DFT results

Formula & Space group & Theory & Remark & Bulk modulus B_0 [GPa] & experimental value \\
\hline
cubic SrGeBr6 & Fm-3m, #225 & SevenNet-0 (machine-learned potential) & - & 15 & - \\
EuNi4Sb2 & P42/mnm & PBEsol & - & 123 & - \\
tetragonal InYCs2I6 & P4/mmm, #123 & MACE-MPA-0 (machine-learned potential) & - & 10 & - \\
Y6O6TeS2 & P-31m & MACE-MPA-0 (machine-learned potential) & - & 94 & - \\
cubic CoCsBr3 & Pm-3m, #221 & r²SCAN & not the ground state & 36 & - \\
hexagonal CuPdCo4 & P-6, #174 & PET-OMat-S (machine-learned potential) & - & 180 & - \\
MgH2 & Fm-3m & r²SCAN & - & 64 & MgH2 (TiO2 type, P42/mnm): bulk modulus = 45 GPa \\
hexagonal Sn4C2AsSe & P-6m2, #187 & PET-MAD-S 1.6 (machine-learned potential) & - & 86 & - \\